BiInSe (bismuth indium selenide) in #62, (1 0 0) facet by HSE06, as a correction to r2SCAN+rVV10 → ionization energy (HSE06) 5.94 eV, depth of the HSE06 conduction band minimum below the vacuum level 4.92 eV
Bi(N3)3 in P-1, (010) surface by HSE06, as a correction to r2SCAN+rVV10 → ionization energy (HSE06) 7.49 eV, depth of the HSE06 conduction band minimum below the vacuum level 4.49 eV
(0001) hexagonal O$_{3}$TiZn surface by HSE06, as a correction to r2SCAN+rVV10 → ionization energy (HSE06) 7.32 eV, depth of the HSE06 conduction band minimum below the vacuum level 2.55 eV
Ba$_{2}$W$_{2}$N$_{5}$ (barium tungsten nitride) in #12, (1 1 1) facet by HSE06, as a correction to r2SCAN+rVV10 → ionization energy (HSE06) 2.94 eV, depth of the HSE06 conduction band minimum below the vacuum level 2.27 eV
CaZrN$_{2}$ (calcium zirconium nitride) in #166, (10-14) facet, atoms: as cut by HSE06, as a correction to r2SCAN → ionization energy (HSE06) 4.19 eV, depth of the HSE06 conduction band minimum below the vacuum level 2.78 eV
Rb2Cd3SnP4 in P-3m1, (0001) surface by HSE06, as a correction to r2SCAN+rVV10 → ionization energy (HSE06) 1.66 eV, depth of the HSE06 conduction band minimum below the vacuum level 0.68 eV
ScTa$_{3}$O$_{9}$ (scandium tantalum oxide) in #11, (1 0 -2) facet by HSE06, as a correction to r2SCAN+rVV10 → ionization energy (HSE06) 8.74 eV, HSE06 electron affinity of the most stable surface 3.80 eV
(1 0 0) SeSi surface in #62 by HSE06, as a correction to r2SCAN+rVV10 → ionization energy (HSE06) 4.74 eV, depth of the HSE06 conduction band minimum below the vacuum level 4.02 eV
(1 1 -2) Ag$_{2}$SSe$_{3}$SnZn surface in #8 by HSE06, as a correction to r2SCAN+rVV10 (remark: a learned potential puts a cut that couldn't be used 0.09 J/m² lower) → ionization energy (HSE06) 5.71 eV, HSE06 electron affinity of the most stable surface 4.84 eV
(1 1 0) Ag$_{2}$GaInSe$_{2}$Te$_{2}$ surface in #5 by HSE06, as a correction to r2SCAN+rVV10 → ionization energy (HSE06) 5.66 eV, HSE06 electron affinity of the most stable surface 4.42 eV
(0 1 0) monoclinic NbO$_{4}$Sm surface by HSE06, as a correction to r2SCAN+rVV10 (remark: 4f levels left out) → ionization energy (HSE06) 8.21 eV, depth of the HSE06 conduction band minimum below the vacuum level 3.01 eV
CrF$_{3}$ (chromium fluoride) in #167, (01-12) facet by HSE06, as a correction to r2SCAN+rVV10 (remark: about 0.9 eV more on a face of like energy) → ionization energy (HSE06) 10.53 eV, HSE06 electron affinity of the most stable surface 5.18 eV
Ca$_{2}$PbO$_{4}$ (calcium lead oxide) in #55, (1 1 1) facet by HSE06, as a correction to r2SCAN+rVV10 → ionization energy (HSE06) 5.91 eV, depth of the HSE06 conduction band minimum below the vacuum level 3.13 eV
Mg$_{2}$Ni$_{2}$Ta$_{2}$O$_{9}$ (magnesium nickel tantalum oxide) in #165, (01-12) facet by HSE06, as a correction to r2SCAN+U+rVV10 → ionization energy (HSE06) 7.70 eV, depth of the HSE06 conduction band minimum below the vacuum level 2.62 eV
PbMgO$_{3}$ (lead magnesium oxide) in #148, (11-20) facet, against: InP by HSE06, as a correction to r2SCAN → ionization energy (HSE06) 8.42 eV, depth of the HSE06 conduction band minimum below the vacuum level 6.02 eV
(1 1 -1) HfO$_{6}$Si$_{2}$ surface in #15 by HSE06, as a correction to r2SCAN → ionization energy (HSE06) 9.55 eV, depth of the HSE06 conduction band minimum below the vacuum level 2.11 eV
Ba2SiTe4 in P21/m, (10-1) surface by HSE06, as a correction to r2SCAN+rVV10 → ionization energy (HSE06) 4.17 eV, HSE06 electron affinity of the most stable surface 2.51 eV
hexagonal perovskite barium nickelate(10-10) slab by HSE06, as a correction to r2SCAN+rVV10 → ionization energy (HSE06) 5.21 eV, depth of the HSE06 conduction band minimum below the vacuum level 1.96 eV
AgMg$_{2}$GaS$_{4}$ (silver magnesium gallium sulfide) in #121, (1 1 0) facet by HSE06, as a correction to r2SCAN+rVV10 (remark: from the mean of two faces 0.3 eV apart) → ionization energy (HSE06) 6.86 eV, depth of the HSE06 conduction band minimum below the vacuum level 3.54 eV
Zn$_{3}$BeO$_{4}$ (zinc beryllium oxide) in #121, (1 1 0) facet by HSE06, as a correction to r2SCAN+rVV10 → ionization energy (HSE06) 7.15 eV, HSE06 electron affinity of the most stable surface 3.75 eV
Sc$_{6}$IrO$_{12}$ (scandium iridium oxide) in #148, (0001) facet by HSE06, as a correction to r2SCAN+rVV10 → ionization energy (HSE06) 7.44 eV, HSE06 electron affinity of the most stable surface 5.41 eV
Hg$_{4}$BeSe$_{5}$ (mercury beryllium selenide) in #82, (2 1 0) facet, against: water by HSE06, as a correction to r2SCAN+rVV10 → ionization energy (HSE06) 5.86 eV, depth of the HSE06 conduction band minimum below the vacuum level 5.25 eV
(1 0 1) CoC$_{2}$N$_{4}$H$_{2}$ surface in #58 by HSE06, as a correction to r2SCAN+rVV10 (remark: the crystal distorts in a learned potential) → ionization energy (HSE06) 5.91 eV, depth of the HSE06 conduction band minimum below the vacuum level 2.66 eV
(1 0 0) Ga$_{2}$O$_{7}$Si$_{2}$ surface in #14 by HSE06, as a correction to r2SCAN+rVV10 → ionization energy (HSE06) 9.95 eV, depth of the HSE06 conduction band minimum below the vacuum level 4.10 eV
Cd4BeTe5 in I-4, (132) surface by HSE06, as a correction to r2SCAN+rVV10 → ionization energy (HSE06) 5.74 eV, depth of the HSE06 conduction band minimum below the vacuum level 3.76 eV
(1 0 0) CdCu$_{2}$Se$_{2}$SiTe$_{2}$ surface in #5 by HSE06, as a correction to r2SCAN+rVV10 → ionization energy (HSE06) 5.03 eV, HSE06 electron affinity of the most stable surface 3.67 eV
KMgSb (potassium magnesium antimonide) in #129, (0 0 1) facet by HSE06, as a correction to r2SCAN+rVV10 → ionization energy (HSE06) 2.53 eV, depth of the HSE06 conduction band minimum below the vacuum level 0.63 eV
TlCl (thallium chloride) in #63, (0 1 0) facet by HSE06, as a correction to r2SCAN+rVV10 → ionization energy (HSE06) 5.63 eV, depth of the HSE06 conduction band minimum below the vacuum level 2.58 eV
In$_{3}$AlP$_{4}$ (indium aluminum phosphide) in #121, (1 1 0) facet by HSE06, as a correction to r2SCAN+rVV10 → ionization energy (HSE06) 5.77 eV, HSE06 electron affinity of the most stable surface 3.72 eV
In6IrO12 in R-3, (0001) surface by HSE06, as a correction to r2SCAN+rVV10 → ionization energy (HSE06) 7.49 eV, HSE06 electron affinity of the most stable surface 5.61 eV
(1 0 0) CdRb$_{2}$Se$_{4}$Si surface in #121 by HSE06, as a correction to r2SCAN+rVV10 → ionization energy (HSE06) 6.27 eV, depth of the HSE06 conduction band minimum below the vacuum level 2.84 eV
(1 0 2) Ga$_{2}$Sb$_{4}$SiZn surface in #121 by HSE06, as a correction to r2SCAN+rVV10 → ionization energy (HSE06) 4.83 eV, HSE06 electron affinity of the most stable surface 3.83 eV